B2GP-PLYP-D3(BJ)//ωB97X-D3(BJ) run on the gas-phase dissociation MnI(CO) → MnI + CO (remark: not checked against measurements; spin-contaminated) finished: bond cleavage energy at 0 K = 0.31 eV
r2SCAN-D4//ωB97X-D3(BJ) run on e + ZnBr → Zn+ + Br- + e (ion-pair production, gas phase) (remark: not checked against measurements) finished: 0 K thermochemical threshold energy = 7.98 eV
transition-state theory on rev-vdW-DF2//r2SCAN+rVV10 run on Si(100) (2×1) surface with two H per dimer, one on each dimer atom, reaction Si-H* + MgCp2 → Si-Mg(C5H5)* + CpH (ligand exchange on a hydrogen-ended surface), 1.18 nm² surface cell (remark: not checked against measurements) finished: log10 of the rate constant in s⁻¹ from the adsorbed state at 100 °C = -3.2, log10 of the rate constant in s⁻¹ from the adsorbed state at 200 °C = 0.2, log10 of the rate constant in s⁻¹ from the adsorbed state at 300 °C = 2.5, log10 of the rate constant in s⁻¹ from the adsorbed state at 400 °C = 4.0
optB88-vdW//r2SCAN+rVV10 run on clean Ru(0001), trimethylaluminium adsorbed on a full inhibitor layer of bis(dimethylamino)dimethylsilane (bound by SiMe2(NMe2)2 → SiC6H17N2* + ½ H2; 1.9 per nm²), 1.57 nm² supercell (remark: not checked against measurements) finished: molecular adsorption energy, E(surface + molecule) − E(surface) − E(molecule) = -1.08 eV